Computed values

Crystal  Space group  Functional  Result  measured
Ba7 Hg1 O28 Sr6  P-1  r2SCAN meta-GGA  crystal density 5.33 g/cm^3; ΔE vs. competing phases 50 meV per atom; atomisation energy per atom 4.42 eV per atom  -
RhAu2Al2  I4/mmm  r2SCAN meta-GGA  crystal density 12.12 g/cm^3; ΔE vs. competing phases 35 meV per atom; atomisation energy per atom 4.52 eV per atom; DOS at EF 0.29 per eV per atom  -
Pd5B2  C2/c  r2SCAN meta-GGA  crystal density 10.58 g/cm^3; ΔE vs. competing phases 8 meV per atom; atomisation energy per atom 4.96 eV per atom; DOS at EF 0.31 per eV per atom  density 10.684 g/cm³ (X-ray)
As1 Bi1 Se1  Pnma  r2SCAN+rVV10  crystal density 7.60 g/cm^3; ΔE vs. competing phases 62 meV per atom; atomisation energy per atom 2.96 eV per atom; DOS at EF 0.02 per eV per atom  -
Ge2 Sc1 Tc4  P42/mnm  r2SCAN meta-GGA  crystal density 8.76 g/cm^3; ΔE vs. competing phases -3 meV per atom; atomisation energy per atom 5.64 eV per atom; DOS at EF 0.49 per eV per atom  -
Ba15 O128 Sb2 Se15 V32  P1  r2SCAN meta-GGA  crystal density 4.35 g/cm^3; ΔE vs. competing phases 8 meV per atom; atomisation energy per atom 5.36 eV per atom  -
B2 Fe2 Ga1  Cmcm  r2SCAN meta-GGA  crystal density 6.88 g/cm^3; ΔE vs. competing phases 60 meV per atom; atomisation energy per atom 5.06 eV per atom; DOS at EF 0.40 per eV per atom  -
I12 Mg3 Sb2 Sn3  P3m1  r2SCAN+rVV10  crystal density 4.93 g/cm^3; ΔE vs. competing phases 24 meV per atom; atomisation energy per atom 2.70 eV per atom  -
Ba3 Pt8 Rb1  R3m  r2SCAN meta-GGA  crystal density 13.51 g/cm^3; atomisation energy per atom 5.08 eV per atom; DOS at EF 0.251 per eV per atom  -
Co2 Sb1 Te1  P-6m2  r2SCAN+rVV10  crystal density 8.45 g/cm^3; ΔE vs. competing phases 116 meV per atom; atomisation energy per atom 3.82 eV per atom; DOS at EF 0.52 per eV per atom  -
Bi1 Ge1 I1 Se2  P63mc  r2SCAN+D4  crystal density 6.31 g/cm^3; ΔE vs. competing phases 55 meV per atom  -
beta-pentalithium aluminate  -  r2SCAN meta-GGA  crystal density 2.27 g/cm^3; ΔE vs. competing phases 5 meV per atom; atomisation energy per atom 4.67 eV per atom  Li5AlO4 (phase not stated): density 2.22 g/cm³